First-principles data

formula & space group & case & method & density of electronic states g(E) within roughly 0.4 eV on either side of the Fermi level [states/eV per atom] \\
\hline
Rb2KAs & P63/mmc, #194 & neutral hydrogen in an interstitial position (H_i), 32 atoms per supercell & PBEsol & 1.058 \\